## gas-phase reaction WOCl4(NH3) → WOCl4 + NH3
a collision-limit estimate on r²SCAN-D4//PBE0-D3(BJ) results
remark: not checked against measurements
log10 of an upper bound on the high-pressure rate constant in s⁻¹ (200 °C): 6.8
log10 of an upper bound on the high-pressure rate constant in s⁻¹ (300 °C): 8.5
log10 of an upper bound on the high-pressure rate constant in s⁻¹ (400 °C): 9.6

## gas-phase reaction GeCl2(OH)2 → GeCl(OH)2 + Cl
a collision-limit estimate on r²SCAN-D4//PBE0-D3(BJ) results
remark: not checked against measurements
log10 of an upper bound on the high-pressure rate constant in s⁻¹ (200 °C): -24.8
log10 of an upper bound on the high-pressure rate constant in s⁻¹ (300 °C): -17.5
log10 of an upper bound on the high-pressure rate constant in s⁻¹ (400 °C): -12.4

## the gas-phase reaction [ZnCl(NEtMe)]2 → 2 ZnCl(NEtMe)
a collision-limit estimate on ωB97M(2)//PBE0-D3(BJ) results
remark: not checked against measurements
log10 of an upper bound on the high-pressure rate constant in s⁻¹ (200 °C): 0.2
log10 of an upper bound on the high-pressure rate constant in s⁻¹ (300 °C): 3.8
log10 of an upper bound on the high-pressure rate constant in s⁻¹ (400 °C): 6.2

## the gas-phase reaction GaH2(OiPr) → GaH2 + OiPr
a collision-limit estimate on PBE0-D3(BJ) results
remark: not checked against measurements
log10 of an upper bound on the high-pressure rate constant in s⁻¹ (200 °C): -23.4
log10 of an upper bound on the high-pressure rate constant in s⁻¹ (300 °C): -16.1
log10 of an upper bound on the high-pressure rate constant in s⁻¹ (400 °C): -11.0

## the gas-phase reaction [In(SiH3)3]2 → 2 In(SiH3)3
a collision-limit estimate on ωB97M(2)//PBE0-D3(BJ) results
remark: not checked against measurements
log10 of an upper bound on the high-pressure rate constant in s⁻¹ (200 °C): 11.3
log10 of an upper bound on the high-pressure rate constant in s⁻¹ (300 °C): 12.6

## gas-phase reaction Co(OAc)2 → Co(OAc) + OAc
a collision-limit estimate on ωB97M-V//PBE0-D3(BJ) results
remark: not checked against measurements
log10 of an upper bound on the high-pressure rate constant in s⁻¹ (200 °C): -33.4
log10 of an upper bound on the high-pressure rate constant in s⁻¹ (300 °C): -24.2
log10 of an upper bound on the high-pressure rate constant in s⁻¹ (400 °C): -17.7

## the gas-phase reaction FeCpEt(CO)2 → FeEt(CO)2 + Cp
a collision-limit estimate on r²SCAN-D4//PBE0-D3(BJ) results
remark: not checked against measurements
log10 of an upper bound on the high-pressure rate constant in s⁻¹ (200 °C): -13.8
log10 of an upper bound on the high-pressure rate constant in s⁻¹ (300 °C): -7.8
log10 of an upper bound on the high-pressure rate constant in s⁻¹ (400 °C): -3.6

## gas-phase reaction In(NMe2)2(OH) → In(NMe2)(OH) + NMe2
a collision-limit estimate on r²SCAN-D4//PBE0-D3(BJ) results
remark: not checked against measurements
log10 of an upper bound on the high-pressure rate constant in s⁻¹ (200 °C): -0.4
log10 of an upper bound on the high-pressure rate constant in s⁻¹ (300 °C): 3.1
log10 of an upper bound on the high-pressure rate constant in s⁻¹ (400 °C): 5.5

## gas-phase reaction Mo(PhEt)(CO)3 → Mo(PhEt)(CO)2 + CO, PhEt: ethylbenzene
a collision-limit estimate on ωB97M-V//PBE0-D3(BJ) results
remark: not checked against measurements
log10 of an upper bound on the high-pressure rate constant in s⁻¹ (200 °C): -4.3
log10 of an upper bound on the high-pressure rate constant in s⁻¹ (300 °C): -0.4
log10 of an upper bound on the high-pressure rate constant in s⁻¹ (400 °C): 2.4

## gas-phase reaction Li(dmp) → Li + dmp, dmp: 3-dimethylaminopropyl
a collision-limit estimate on ωB97M-V//PBE0-D3(BJ) results
remark: not checked against measurements
log10 of an upper bound on the high-pressure rate constant in s⁻¹ (200 °C): -9.9
log10 of an upper bound on the high-pressure rate constant in s⁻¹ (300 °C): -5.1
log10 of an upper bound on the high-pressure rate constant in s⁻¹ (400 °C): -1.8

## gas-phase reaction GeH3(CF3) → GeH3 + CF3
a collision-limit estimate on ωB97M-V//PBE0-D3(BJ) results
remark: not checked against measurements
log10 of an upper bound on the high-pressure rate constant in s⁻¹ (200 °C): -16.8
log10 of an upper bound on the high-pressure rate constant in s⁻¹ (300 °C): -10.7
log10 of an upper bound on the high-pressure rate constant in s⁻¹ (400 °C): -6.4

## gas-phase reaction Pd(dmap)2 → Pd(dmap) + dmap, dmap: 1-dimethylamino-2-propoxo
a collision-limit estimate on CCSD(T)//PBE0-D3(BJ) results
remark: not checked against measurements
log10 of an upper bound on the high-pressure rate constant in s⁻¹ (200 °C): -26.5
log10 of an upper bound on the high-pressure rate constant in s⁻¹ (300 °C): -17.9
log10 of an upper bound on the high-pressure rate constant in s⁻¹ (400 °C): -11.9

## gas-phase reaction InCl(NMe2)2 → InCl(NMe2) + NMe2
a collision-limit estimate on CCSD(T)//PBE0-D3(BJ) results
remark: not checked against measurements; a structure keeps a stray imaginary mode
log10 of an upper bound on the high-pressure rate constant in s⁻¹ (200 °C): -3.7
log10 of an upper bound on the high-pressure rate constant in s⁻¹ (300 °C): 0.6
log10 of an upper bound on the high-pressure rate constant in s⁻¹ (400 °C): 3.6

## gas-phase reaction SiF3(NHtBu) → SiF3 + NHtBu
a collision-limit estimate on r²SCAN-D4//PBE0-D3(BJ) results
remark: not checked against measurements
log10 of an upper bound on the high-pressure rate constant in s⁻¹ (200 °C): -29.3
log10 of an upper bound on the high-pressure rate constant in s⁻¹ (300 °C): -20.7
log10 of an upper bound on the high-pressure rate constant in s⁻¹ (400 °C): -14.7

## gas-phase reaction TiMe(OMe)3 → Ti(OMe)3 + Me
a collision-limit estimate on ωB97M-V//PBE0-D3(BJ) results
remark: not checked against measurements
log10 of an upper bound on the high-pressure rate constant in s⁻¹ (200 °C): -5.5
log10 of an upper bound on the high-pressure rate constant in s⁻¹ (300 °C): -1.1
log10 of an upper bound on the high-pressure rate constant in s⁻¹ (400 °C): 2.0

## gas-phase reaction PtCl2(tmeda) → PtCl2 + tmeda, tmeda: tetramethylethylenediamine
a collision-limit estimate on CCSD(T)//PBE0-D3(BJ) results
remark: not checked against measurements; spin-orbit coupling is treated only roughly; the program warned about an electronic state
log10 of an upper bound on the high-pressure rate constant in s⁻¹ (200 °C): -17.4
log10 of an upper bound on the high-pressure rate constant in s⁻¹ (300 °C): -11.0
log10 of an upper bound on the high-pressure rate constant in s⁻¹ (400 °C): -6.5

## gas-phase reaction RhCp(chd) → Rh(chd) + Cp, chd: 1,3-cyclohexadiene
a collision-limit estimate on ωB97M(2)//PBE0-D3(BJ) results
remark: not checked against measurements; far from the other functionals; a structure keeps a stray imaginary mode
log10 of an upper bound on the high-pressure rate constant in s⁻¹ (200 °C): -33.1
log10 of an upper bound on the high-pressure rate constant in s⁻¹ (300 °C): -23.7
log10 of an upper bound on the high-pressure rate constant in s⁻¹ (400 °C): -17.1

## gas-phase reaction [GaMe2(OH)]2 → 2 GaMe2(OH)
a collision-limit estimate on ωB97M(2)//PBE0-D3(BJ) results
remark: not checked against measurements
log10 of an upper bound on the high-pressure rate constant in s⁻¹ (200 °C): 0.9
log10 of an upper bound on the high-pressure rate constant in s⁻¹ (300 °C): 4.2
log10 of an upper bound on the high-pressure rate constant in s⁻¹ (400 °C): 6.6

## gas-phase reaction VO(OEt)3 → VO(OEt)2 + OEt
a collision-limit estimate on ωB97M-V//PBE0-D3(BJ) results
remark: not checked against measurements; unsure, as CCSD(T) disagrees
log10 of an upper bound on the high-pressure rate constant in s⁻¹ (200 °C): -16.6
log10 of an upper bound on the high-pressure rate constant in s⁻¹ (300 °C): -10.2
log10 of an upper bound on the high-pressure rate constant in s⁻¹ (400 °C): -5.7

## the gas-phase reaction [GaCl2(NH2)]2 → 2 GaCl2(NH2)
a collision-limit estimate on PBE0-D3(BJ) results
remark: not checked against measurements
log10 of an upper bound on the high-pressure rate constant in s⁻¹ (200 °C): -4.3
log10 of an upper bound on the high-pressure rate constant in s⁻¹ (300 °C): 0.1
log10 of an upper bound on the high-pressure rate constant in s⁻¹ (400 °C): 3.3

## gas-phase reaction Fe(CO)4(NMe3) → Fe(CO)3(NMe3) + CO
a collision-limit estimate on ωB97M-V//PBE0-D3(BJ) results
remark: not checked against measurements; unsure, as CCSD(T) disagrees; a ground state's spin is unsure
log10 of an upper bound on the high-pressure rate constant in s⁻¹ (200 °C): 9.2
log10 of an upper bound on the high-pressure rate constant in s⁻¹ (300 °C): 11.0
log10 of an upper bound on the high-pressure rate constant in s⁻¹ (400 °C): 12.3

## the gas-phase reaction GaHI2 → GaHI + I
a collision-limit estimate on CCSD(T)//PBE0-D3(BJ) results
remark: not checked against measurements
log10 of an upper bound on the high-pressure rate constant in s⁻¹ (200 °C): -16.1
log10 of an upper bound on the high-pressure rate constant in s⁻¹ (300 °C): -10.4
log10 of an upper bound on the high-pressure rate constant in s⁻¹ (400 °C): -6.4

## gas-phase reaction BHEt2 → BHEt + Et
a collision-limit estimate on ωB97M(2)//PBE0-D3(BJ) results
remark: not checked against measurements
log10 of an upper bound on the high-pressure rate constant in s⁻¹ (200 °C): -26.8
log10 of an upper bound on the high-pressure rate constant in s⁻¹ (300 °C): -18.6
log10 of an upper bound on the high-pressure rate constant in s⁻¹ (400 °C): -12.9

## the gas-phase reaction MgCl(NEt2) → MgCl + NEt2
a collision-limit estimate on ωB97M-V//PBE0-D3(BJ) results
remark: not checked against measurements
log10 of an upper bound on the high-pressure rate constant in s⁻¹ (200 °C): -14.5
log10 of an upper bound on the high-pressure rate constant in s⁻¹ (300 °C): -8.7
log10 of an upper bound on the high-pressure rate constant in s⁻¹ (400 °C): -4.7

## gas-phase reaction GeH3Et → GeH3 + Et
a collision-limit estimate on ωB97M(2)//PBE0-D3(BJ) results
remark: not checked against measurements
log10 of an upper bound on the high-pressure rate constant in s⁻¹ (200 °C): -16.0
log10 of an upper bound on the high-pressure rate constant in s⁻¹ (300 °C): -9.9
log10 of an upper bound on the high-pressure rate constant in s⁻¹ (400 °C): -5.6

## gas-phase reaction P(iPr)3 → P(iPr)2 + iPr
a collision-limit estimate on CCSD(T)//PBE0-D3(BJ) results
remark: not checked against measurements
log10 of an upper bound on the high-pressure rate constant in s⁻¹ (200 °C): -9.7
log10 of an upper bound on the high-pressure rate constant in s⁻¹ (300 °C): -4.4
log10 of an upper bound on the high-pressure rate constant in s⁻¹ (400 °C): -0.8

## gas-phase reaction Zr(NMe2)3(OMe) → Zr(NMe2)2(OMe) + NMe2
a collision-limit estimate on ωB97M(2)//PBE0-D3(BJ) results
remark: not checked against measurements
log10 of an upper bound on the high-pressure rate constant in s⁻¹ (200 °C): -20.7
log10 of an upper bound on the high-pressure rate constant in s⁻¹ (300 °C): -13.6
log10 of an upper bound on the high-pressure rate constant in s⁻¹ (400 °C): -8.7

## the gas-phase reaction BCl(OiPr)2 → BCl(OiPr) + OiPr
a collision-limit estimate on ωB97M-V//PBE0-D3(BJ) results
remark: not checked against measurements
log10 of an upper bound on the high-pressure rate constant in s⁻¹ (200 °C): -42.6
log10 of an upper bound on the high-pressure rate constant in s⁻¹ (300 °C): -31.5
log10 of an upper bound on the high-pressure rate constant in s⁻¹ (400 °C): -23.8

## gas-phase reaction Ge(OH)2 → Ge(OH) + OH
a collision-limit estimate on PBE0-D3(BJ) results
remark: not checked against measurements
log10 of an upper bound on the high-pressure rate constant in s⁻¹ (200 °C): -29.9
log10 of an upper bound on the high-pressure rate constant in s⁻¹ (300 °C): -21.6
log10 of an upper bound on the high-pressure rate constant in s⁻¹ (400 °C): -15.8

## gas-phase reaction ZnH(OiPr) → Zn(OiPr) + H
a collision-limit estimate on r²SCAN-D4//PBE0-D3(BJ) results
remark: not checked against measurements
log10 of an upper bound on the high-pressure rate constant in s⁻¹ (200 °C): -19.9
log10 of an upper bound on the high-pressure rate constant in s⁻¹ (300 °C): -13.6
log10 of an upper bound on the high-pressure rate constant in s⁻¹ (400 °C): -9.1

## gas-phase reaction SnCl2(OiPr)2 → SnCl(OiPr)2 + Cl
a collision-limit estimate on PBE0-D3(BJ) results
remark: not checked against measurements
log10 of an upper bound on the high-pressure rate constant in s⁻¹ (200 °C): -21.3
log10 of an upper bound on the high-pressure rate constant in s⁻¹ (300 °C): -14.4
log10 of an upper bound on the high-pressure rate constant in s⁻¹ (400 °C): -9.6

## gas-phase reaction Ru(CO)4(NMe3) → Ru(CO)4 + NMe3
a collision-limit estimate on ωB97M-V//PBE0-D3(BJ) results
remark: not checked against measurements
log10 of an upper bound on the high-pressure rate constant in s⁻¹ (200 °C): 8.3
log10 of an upper bound on the high-pressure rate constant in s⁻¹ (300 °C): 10.3
log10 of an upper bound on the high-pressure rate constant in s⁻¹ (400 °C): 11.7